Computed values

Q: What does PBEsol+DMFT give for BiIn₂FeO₆ (R3) (remark: not the ground state)?
A: The largest lasting magnetic moment of any d shell in the paramagnetic regime is 4.742 Bohr magnetons and the largest instantaneous d-electron local moment is 4.766 Bohr magnetons.

Task: estimate the PBEsol+DMFT result for Mn2PtPdNi4 (Pmm2).
Answer: largest lasting magnetic moment of any d shell in the paramagnetic regime 3.751 Bohr magnetons and largest instantaneous d-electron local moment 3.880 Bohr magnetons

Q: What does PBEsol+DMFT give for Lu₃Ru₂Al (P4/mmm) (-3.6% equibiaxial strain in (001))?
A: The largest lasting magnetic moment of any d shell in the paramagnetic regime is 0.076 Bohr magnetons, the largest instantaneous d-electron local moment is 1.437 Bohr magnetons and the QP mass enhancement is 1.056.

Q: What does PBEsol+DMFT give for paramontroseite VO2 (Pnma)?
A: The largest lasting magnetic moment of any d shell in the paramagnetic regime is 0.707 Bohr magnetons, the largest instantaneous d-electron local moment is 1.585 Bohr magnetons and the QP mass enhancement is 2.112.

Q: What does PBEsol+DMFT give for V2CAs2 (R-3m)?
A: The largest lasting magnetic moment of any d shell in the paramagnetic regime is 0.131 Bohr magnetons, the largest instantaneous d-electron local moment is 1.778 Bohr magnetons and the QP mass enhancement is 1.151.

Q: What does PBEsol+DMFT give for CoAu₅Ga₂Bi₂ (P3m1)?
A: The largest lasting magnetic moment of any d shell in the paramagnetic regime is 0.315 Bohr magnetons, the largest instantaneous d-electron local moment is 1.382 Bohr magnetons and the QP mass enhancement is 1.233.

Q: What does PBEsol+DMFT give for IrPtCo₆Si₄ (Pm) (+0.5% equibiaxial strain in (001))?
A: The largest lasting magnetic moment of any d shell in the paramagnetic regime is 0.388 Bohr magnetons, the largest instantaneous d-electron local moment is 1.425 Bohr magnetons and the QP mass enhancement is 1.554.

Q: What does PBEsol+DMFT give for Ag₂TiSe₃ (Cmc2₁) (at the lattice parameters of Ag₂SnSe₃)?
A: The largest lasting magnetic moment of any d shell in the paramagnetic regime is 0.026 Bohr magnetons and the largest instantaneous d-electron local moment is 1.499 Bohr magnetons.

Task: estimate the PBEsol+DMFT result for Mn₂CuAu₃ (Cmmm) (+3.6% [001]/[100] shear strain).
Answer: largest lasting magnetic moment of any d shell in the paramagnetic regime 3.781 Bohr magnetons and largest instantaneous d-electron local moment 3.875 Bohr magnetons

Q: What does PBEsol+DMFT give for V₅Ru₄Co (P4/mmm) (-2.25% equibiaxial strain in (001))?
A: The largest lasting magnetic moment of any d shell in the paramagnetic regime is 0.957 Bohr magnetons and the largest instantaneous d-electron local moment is 1.920 Bohr magnetons.

Task: estimate the PBEsol+DMFT result for Mn₄HgS₄Te (Cm).
Answer: largest lasting magnetic moment of any d shell in the paramagnetic regime 4.800 Bohr magnetons and largest instantaneous d-electron local moment 4.821 Bohr magnetons

Task: estimate the PBEsol+DMFT result for ilmenite NiTiO3 (R-3) (at 4 GPa).
Answer: largest lasting magnetic moment of any d shell in the paramagnetic regime 1.837 Bohr magnetons and largest instantaneous d-electron local moment 1.886 Bohr magnetons

Q: What does PBEsol+DMFT give for NbHgI₄ (C2/m)?
A: The largest lasting magnetic moment of any d shell in the paramagnetic regime is 0.566 Bohr magnetons, the largest instantaneous d-electron local moment is 1.841 Bohr magnetons and the QP mass enhancement is 1.410.

Task: estimate the PBEsol+DMFT result for Nb₆GaGe (Pm3̄).
Answer: largest lasting magnetic moment of any d shell in the paramagnetic regime 0.151 Bohr magnetons, largest instantaneous d-electron local moment 1.732 Bohr magnetons and QP mass enhancement 1.123

Q: What does PBEsol+DMFT give for LaCr2Si2 (I4/mmm)?
A: The largest lasting magnetic moment of any d shell in the paramagnetic regime is 2.352 Bohr magnetons and the largest instantaneous d-electron local moment is 2.980 Bohr magnetons.

Q: What does PBEsol+DMFT give for GeCu₂O₄ (C2/c) (-1% equibiaxial strain in (110))?
A: The largest lasting magnetic moment of any d shell in the paramagnetic regime is 0.858 Bohr magnetons and the largest instantaneous d-electron local moment is 0.940 Bohr magnetons.

Task: estimate the PBEsol+DMFT result for RhPtAl₂ (Fm3̄m).
Answer: largest lasting magnetic moment of any d shell in the paramagnetic regime 0.125 Bohr magnetons, largest instantaneous d-electron local moment 1.107 Bohr magnetons and QP mass enhancement 1.088

Task: estimate the PBEsol+DMFT result for Ti₂ZrMoTe₈ (P2/m).
Answer: largest lasting magnetic moment of any d shell in the paramagnetic regime 1.190 Bohr magnetons, largest instantaneous d-electron local moment 2.174 Bohr magnetons and QP mass enhancement 1.674

Q: What does PBEsol+DMFT give for Pt₃FePdNi₃ (P4mm)?
A: The largest lasting magnetic moment of any d shell in the paramagnetic regime is 2.706 Bohr magnetons and the largest instantaneous d-electron local moment is 2.894 Bohr magnetons.

Q: What does PBEsol+DMFT give for CoPd₂ (Cmcm)?
A: The largest lasting magnetic moment of any d shell in the paramagnetic regime is 1.873 Bohr magnetons and the largest instantaneous d-electron local moment is 1.984 Bohr magnetons.

Q: What does PBEsol+DMFT give for CoNiAg₂ (P6̄m2)?
A: The largest lasting magnetic moment of any d shell in the paramagnetic regime is 1.689 Bohr magnetons and the largest instantaneous d-electron local moment is 1.890 Bohr magnetons.

Q: What does PBEsol+DMFT give for Hf4VRuN4 (Cm)?
A: The largest lasting magnetic moment of any d shell in the paramagnetic regime is 0.342 Bohr magnetons, the largest instantaneous d-electron local moment is 1.764 Bohr magnetons and the QP mass enhancement is 1.179.

Task: estimate the PBEsol+DMFT result for Sr₂Ag₂MnO₂Se₂ (I4/mmm).
Answer: largest lasting magnetic moment of any d shell in the paramagnetic regime 4.678 Bohr magnetons and largest instantaneous d-electron local moment 4.710 Bohr magnetons

Q: What does PBEsol+DMFT give for Mn2Fe3Ge (P63/mmc)?
A: The largest lasting magnetic moment of any d shell in the paramagnetic regime is 3.552 Bohr magnetons and the largest instantaneous d-electron local moment is 3.713 Bohr magnetons.